DFT results

formula & space group & system & functional & remark & result \\
\hline
oxidative addition Pt(CH$_{3}$)$_{2}$(g) + HBr(g) → PtH(CH$_{3}$)$_{2}$Br(g) & - & - & ωB97X-D3(BJ) & the path may end in a higher isomer of the product & Δ$_{r}$S(298 K, 1 bar) -133.4 J/(mol K); ZPE correction to ΔH$_{rxn}$ 13.5 kJ mol⁻¹ \\
IrO2 & P42/mnm & dissolved Fe, rich limits set by the pure elements or spontaneous vacancies, ignoring other compounds & DFT (r2SCAN) & this method missed its lab check; this route is in doubt & equilibrium E$_{a}$ for Ir-vacancy-assisted diffusion from the ground-state site, Ir-rich 8.79 eV; equilibrium E$_{a}$ for Ir-vacancy-assisted diffusion from the ground-state site, O-rich 5.93 eV \\
amorphous Hf2Si2O5N2 & - & reaction Si-O + H2 → Si-H + H-O of one molecule with one Si-O bond, at one 1.66 Å bond picked as typical, with the attacked Si bonded to 2 O and 2 N, and the leaving O to 1 Si and 2 Hf at angles of 92° and 97° to the bond, at the transition state & r2SCAN+rVV10 & a learned potential made the glass; other bonds change too; the highest of 2 saddles & q$_{Bader}$(attacked Si) 3.12 e; partial charge (Bader) on the leaving O -1.45 e; Bader charge of the molecule's attacking hydrogen -0.66 e; Bader effective charge of the H atom that undergoes transfer 0.56 e \\
Al2SiO5 on GaN(0001) & - & N atom (bonded to 1 Si at 1.71 Å and 3 Ga at 2.00 to 2.13 Å; bonded to the added Si; 1.5 Å into the GaN from the interface at the Ga face (0001) of GaN) at a Ga dangling bond (backed by three N) with Si in place of the Ga (charge +2; 1.4 Å into the GaN from the interface at the Ga face (0001) of GaN) in a stack & r2SCAN ΔSCF on HSE06 geometries & atoms' shifts narrowly missed their lab check; one small model of the interface & E$_{B}$(N 1s, with defect) − E$_{B}$(N 1s, same atom without defect) 1.89 eV \\
aqueous oxidation of the Si-H bond of Si-H at a corner of a ten-atom cage cut from silicon and capped with H, as on a (111) face (a cluster model of silicon) by H2O2 with HCl & - & 3 additional explicit water molecules, 1 M preassociated etchant, single-step oxidation & LC-ωPBE-D3(BJ)/SMD//B3LYP-D4 & this method missed its lab check; B3LYP-D4 and ωB97M-V disagree, so the saddle may be misplaced & free energy of activation ΔG$_{act}$ (25 °C, max. rise from reactants or any prior minimum) 159.6 kJ mol⁻¹; log₁₀(k$_{TST}$/s⁻¹) per bond (25 °C, [preassociated etchant] = 1 M) -15.2 \\
ZrN & Fm$\bar{3}$m & substitutional Co on the Zr site at the coherent (111) twin boundary with the mirror plane on the cation layer & PBEsol on r2SCAN geometries & not checked against measurements; the reference site may not be converged; this method finds another magnetic state & E$_{seg}$ at the site nearest the fault plane, negative for binding -0.126 eV; segregation energy on the site near the fault that is lowest in r2SCAN but not in this method, negative if bound 0.007 eV \\
gas-phase dissociative ionization e⁻ + CoCp(CO)(OH2) → CoCp(OH2) + CO⁺ + 2 e⁻ & - & - & r2SCAN-D4//ωB97X-D3(BJ) & not checked against measurements; a ground state's spin is unsure & thermochemical threshold E$_{th}$(0 K) 15.77 eV \\
CoSi & P2$_{1}$3 & point defect S$_{\mathrm{i}}$, in equilibrium with H$_{2}$S and H$_{2}$ at 1 bar each, compound phases excluded & r2SCAN+rVV10 on rescaled r2SCAN geometries & not checked against measurements; the small cell strains the interstitial, raising its energy & log10 of the equilibrium concentration of dissolved S in atoms per host atom at 100 °C -98.9; log10 of the equilibrium concentration of dissolved S in atoms per host atom at 400 °C -56.1; log10 of the equilibrium concentration of dissolved S in atoms per host atom at 800 °C -36.0 \\
MoF$_{6}$ adsorbed on single-layer WS$_{2}$ without a substrate & - & intact molecule, surface coverage 0.72 nm^-2 & r2SCAN+rVV10 & the gap nearly closes, so it's sensitive to the cell and method & adsorbate net charge from Bader analysis -0.13 e; VL shift upon adsorption 0.26 eV \\
orthorhombic Hf0.5Zr0.5O2 between TiN(111) electrodes with 5.6 more O per nm² & - & O atom (bonded to 2 Hf at 2.11 to 2.33 Å, 1 Zr at 2.21 Å and 1 La at 2.36 Å; bonded to the added La; 4.1 Å into the orthorhombic Hf0.5Zr0.5O2 from the electrode's outer plane that the polarization points away from) at La on Zr's site (2.9 Å into the orthorhombic Hf0.5Zr0.5O2 from the electrode's outer plane that the polarization points away from) in a stack & PBEsol ΔSCF on r2SCAN geometries & atoms' shifts narrowly missed their lab check; one small model of the interface; the oxide has a head-to-head domain wall & E$_{B}$(O 1s, with defect) − E$_{B}$(O 1s, same atom without defect) -0.33 eV; O 1s binding-energy shift excluding final-state screening, vs. the same atom with no defect -0.38 eV; O 1s ΔBE, final-state part (with defect minus without, same atom) 0.05 eV \\
C adatom on a freestanding 2H-MoTe$_{2}$ monolayer & - & - & dielectric-dependent range-separated hybrid r2SCAN & the same atoms are lower as another defect; a charge is only barely stable; such values missed their lab check & double donor level (2+/+) above E$_{v}$ 0.12 eV; double donor level (2+/+) below E$_{c}$ 1.78 eV; (+2/+1) charge transition level relative to the vacuum level -5.27 eV \\
R3m InGaZnO$_{4}$ with 11.1% of the Ga atoms replaced by P (1.4×10²¹ cm⁻³) & - & crystal with separate Ga and Zn layers, neutral dopants in a periodic supercell, undoped r2SCAN lattice parameters, C$_{s}$ site symmetry, without SOC & LAK on r2SCAN geometries & not checked against measurements; another form is close in energy, and other methods may prefer it & root-mean-square matrix element for electron scattering by dopants, multiplied by the cell volume, at wavevector transfer 0.73 Å⁻¹ and 1.51 eV from the band edge 9 eV Å³ \\
4H-SiC & - & (Mg$_{\mathrm{Si}}$ + O$_{\mathrm{i}}$) complex, 4H polytype, charge +1, spin 1/2, on the quasi-cubic site of Si, about C1 symmetry, nucleus: Si with 4 C at 1.86 to 1.88 Å, 1.86 Å from the atom with the most spin, the higher in isotropic coupling's size of 2 such & hybrid DFT (HSE06) & - & net unpaired spin inside the atomic Voronoi polyhedron 0.001 electrons; l = 0 projected spin population in the atom's PAW sphere -0.003 electrons; net p-electron spin within the atom's projector augmented-wave sphere -0.006 electrons; integrated d spin density inside the atomic PAW sphere 0.010 electrons \\
Ir(111) surface with a 1/4 ML (2×2) oxygen overlayer in fcc hollow sites & - & Cl atom (in Cl4Mo; bonded to Mo) of reacted MoCl5 (split into Cl4Mo (on Ir and O) and Cl (on Ir)), θ = 0.98 nm⁻² & PBEsol ΔSCF on r2SCAN+rVV10 geometries & not checked against measurements; other products may be lower & Cl 2p3/2 binding energy shift relative to Cl bonded to H in gas-phase HCl (work function of the adsorbate-free surface added) -4.14 eV \\
non-crystalline In-Ga oxide of metal composition In:Ga = 2:1 & - & O atom (bonded to 3 In; 3.99 Å from the defect) at an O vacancy holding two H (charge +2; as one H on metal and a hydroxyl; the missing O was bonded to 1 In and 2 Ga; nearest metals Ga at 2.0 Å, Ga at 2.1 Å, In at 2.4 Å, In at 3.0 Å and Ga at 3.7 Å) & HSE06 on r2SCAN geometries & such values missed their lab check; a learned potential made the glass & ¹⁷O quadrupolar coupling constant C_Q 4.54 MHz \\
zircon-type HfSiO$_{4}$ & - & point defect Mn$_{\mathrm{Hf}}$, charge -1, spin 2, about C2v symmetry, nucleus: Mn with 6 O at 1.97 to 2.22 Å, part of the defect and with the most spin & r2SCAN on HSE06 geometries & not checked against measurements & ⁵⁵Mn quadrupole coupling constant C$_{Q}$ 51.8 MHz \\